Computed values

We ran MACE-MPA-0 (machine-learned potential) on Zn(Au) in RbKAuAs [Ama2, orthorhombic] (1 in 8) (remark: doubtful: it relaxed to a cell whose proportions differ from the given one's by over 8%) and found that its substitution energy is 0.50 eV. When CaIn2Ir4Sn4 [I-42m, tetragonal] is calculated with r²SCAN+SOC (remark: doubtful: it includes the strain energy of another functional's geometry), the formation energy is -0.45 eV per atom. When the (010) surface of SrSn5Te6 [C2/m] (20.2 Å film) is calculated with HISS, the computed band gap is 0.74 eV. When Cd(Zn) (site 2 of 2) in Zr4NiZn3 [P4/mmm, tetragonal] (1 in 12) is calculated with MACE-MPA-0 (machine-learned potential), the substitution energy is 0.66 eV. We ran DFT (PBEsol) on black elemental phosphorus [Cmce, orthorhombic] and found that its density of states within about 0.4 eV of the Fermi level is 0.085 states/eV per atom. We ran optB88-vdW on Se(N) in delta′-niobium(III) nitride [P63/mmc, hexagonal] (1 in 18) and found that its density of states within about 0.4 eV of the Fermi level is 0.236 states/eV per atom. We ran PBEsol+DMFT on Al substituting for Fe in FeCo3PtNi3 [R-3m] (1 in 4) and found that its largest lasting moment of a d shell in the paramagnet is 2.624 μB and its largest instantaneous moment of a d shell is 2.819 μB. When the (110) surface plane of Ir5CuAl4 [P4/mmm, tetragonal] (8.4 Å film) is calculated with HSE06 hybrid DFT, the computed band gap is 0.00 eV. When Zr5NbC5 [C2/m] is calculated with MACE-MPA-0 (machine-learned potential), the volume is 13.9 Å³ per atom. When the (010) surface plane of PtSeTe [P21/m, monoclinic] (7.8 Å film) is calculated with HSE06 hybrid DFT, the computed band gap is 0.00 eV. We ran DFT (PBEsol) on Br substituting for S in a sheet of HfSTe (8.33% Br) and found that its density of states within about 0.4 eV of the Fermi level is 0.245 states/eV per atom. We ran r2SCAN meta-GGA on neutral Ti(Hf) in HfTiN [P3m1, trigonal] (27-atom cell) and found that its mean outward shift of the defect site's first shell of neighbours is -0.035 Å and its largest shift of a host atom is 0.035 Å. We ran HSE06 hybrid DFT on a (10-10) film of MgCu3Zn2 (about 11 Å thick, with Pt for the outermost Cu) and found that its work function is 4.37 eV. When the (110) surface plane of V4Mo5 [I4/mmm, tetragonal] (6.5 Å film) is calculated with r²SCAN+SOC, the work function is 4.74 eV. When the (100) surface plane of Pt2CuZn [I4/mmm, tetragonal] (9.9 Å film) is calculated with DFT (PBEsol), the work function is 5.08 eV. When a neutral Ni vacancy in HfTiMoNi [P4mm] (32-atom cell) is calculated with HSE12, the density of states within about 0.4 eV of the Fermi level is 0.573 states/eV per atom.